At the SG4 level, Ca3SeC3 [P-6m2] (-0.75% uniaxial strain along [0001]) shows a lowest optical phonon at the zone centre (negative if imaginary) of 80.59 cm⁻¹.